GFN1-xTB (tight binding) run on Al2Ga2P3As (space group Pm), -1.6% uniaxial strain along [100] finished: E_strained − E_unstrained = 2.237 meV per atom, uniaxial normal stress (compression negative) = -2.048 GPa
LDA run on monoclinic intermetallic Ni3Sn2Bi2 (space group Cm), under biaxial strain of -3% in the (010) plane finished: E_strained − E_unstrained = 17.55 meV per atom, average of the two in-plane principal stresses (tension taken as positive) = -5.411 GPa
MACE-MPA-0+D3(BJ) (machine-learned potential) run on trigonal indium gallium selenide InGa7Se8 (space group P3m1), -4.5% biaxial strain in (0001), no Poisson relaxation finished: E_strained − E_unstrained = 40.56 meV per atom, average of the two in-plane principal stresses (tension taken as positive) = -6.492 GPa
MACE-MPA-0 (machine-learned potential) run on Sr2ZrRuO6 (space group I4/m), +2% biaxial strain in the (001) plane, other dimensions held finished: E_strained − E_unstrained = 10.88 meV per atom, average of the two in-plane principal stresses (tension taken as positive) = 6.233 GPa
rigid-ion Morse (force field) run on cubic barium strontium titanium oxide BaSrTi2O6 (space group Fm-3m), -4.5% biaxial strain in (001), no Poisson relaxation finished: E_strained − E_unstrained = 68.14 meV per atom, average of the two in-plane principal stresses (tension taken as positive) = -22.09 GPa
PBE run on tetragonal K2SnCl6, +3% uniaxial deformation along [001] finished: E_strained − E_unstrained = 0.822 meV per atom, uniaxial normal stress (compression negative) = 0.349 GPa
r2SCAN run on hexagonal magnesium cadmium sulfide MgCd2S3 (space group P6_3mc), under biaxial strain of -2% in the (10-10) plane finished: E_strained − E_unstrained = 5.241 meV per atom, average of the two in-plane principal stresses (tension taken as positive) = -1.605 GPa
PBEsol run on tetragonal barium manganese iron oxide Ba2MnFeO6 (space group P4/mmm), +3% biaxial strain in (001), no Poisson relaxation (remark: doubtful) finished: E_strained − E_unstrained = 22.58 meV per atom
PET-OMAD-S (machine-learned potential) run on ZnSiN2 (space group P3m1), +3.6% biaxial strain in the (0001) plane finished: E_strained − E_unstrained = 34.13 meV per atom, average of the two in-plane principal stresses (tension taken as positive) = 13.21 GPa
MACE-MPA-0 (machine-learned potential) run on SiO2 (space group Pna21), +0.75% shear strain between [100] and [010] finished: E_strained − E_unstrained = 0.067 meV per atom, tangential stress = 0.189 GPa
LDA run on sinoite (Si2N2O), under biaxial strain of -3% in the (001) plane finished: E_strained − E_unstrained = 19.42 meV per atom, average of the two in-plane principal stresses (tension taken as positive) = -8.411 GPa
PBE run on B4 ZnO, ε = +2.4% along [0001], all other strain components zero finished: E_strained − E_unstrained = 4.109 meV per atom, uniaxial normal stress (compression negative) = 4.737 GPa
PBEsol run on monoclinic TiSiN2O (space group Cc), -0.5% uniaxial deformation along [001] finished: E_strained − E_unstrained = 0.142 meV per atom, uniaxial normal stress (compression negative) = -0.622 GPa
PET-MAD-S 1.6 (machine-learned potential) run on monoclinic intermetallic NbMoCu3Al3 (space group Pm), sheared by +1.5% between the [100] and [010] axes finished: E_strained − E_unstrained = 1.117 meV per atom, tangential stress = 1.742 GPa
CHGNet 0.3.0 (machine-learned potential) run on 2H-SiC (space group P63mc), +0.75% biaxial strain in the (0001) plane finished: E_strained − E_unstrained = 1.204 meV per atom, average of the two in-plane principal stresses (tension taken as positive) = 2.307 GPa
MACE-MPA-0 (machine-learned potential) run on WC-type CrC, under biaxial strain of -1% in the (0001) plane finished: E_strained − E_unstrained = 3.319 meV per atom, average of the two in-plane principal stresses (tension taken as positive) = -6.866 GPa
SevenNet-l3i5 (machine-learned potential) run on Bi4AsO4Br (space group C2/m), -3% biaxial strain in the (001) plane finished: E_strained − E_unstrained = 10.50 meV per atom, average of the two in-plane principal stresses (tension taken as positive) = -2.845 GPa
PBEsol run on trigonal intermetallic AgCuAl (space group P3m1), +2.4% uniaxial deformation along [0001] (remark: doubtful) finished: E_strained − E_unstrained = 3.941 meV per atom
PBE+D3(BJ) run on In2Ga2AlSb5 (space group Imm2), +1.5% biaxial strain in the (001) plane (remark: doubtful) finished: E_strained − E_unstrained = 2.949 meV per atom
PET-MAD-S 1.6 (machine-learned potential) run on monoclinic scandium indium nitride ScInN2 (space group C2/m), +2.4% uniaxial deformation along [001] finished: E_strained − E_unstrained = 5.883 meV per atom, uniaxial normal stress (compression negative) = 6.476 GPa
PBE run on ScInO3 (space group R32), -4.5% biaxial strain in the (0001) plane, other dimensions held finished: E_strained − E_unstrained = 74.71 meV per atom, average of the two in-plane principal stresses (tension taken as positive) = -23.09 GPa
PET-OMAD-S (machine-learned potential) run on wurtzite CdSe (space group P6_3mc), under biaxial strain of -0.8% in the (11-20) plane finished: E_strained − E_unstrained = 0.770 meV per atom, average of the two in-plane principal stresses (tension taken as positive) = -0.532 GPa
PET-OMat-S (machine-learned potential) run on In2GaAsSb2 (space group Pmn21), -1.2% uniaxial strain along [100] finished: E_strained − E_unstrained = 0.796 meV per atom, uniaxial normal stress (compression negative) = -0.684 GPa
PBE run on monoclinic KNaPt4Se3S3 (space group Cm), under biaxial strain of +1.6% in the (001) plane finished: E_strained − E_unstrained = 3.356 meV per atom, average of the two in-plane principal stresses (tension taken as positive) = 1.482 GPa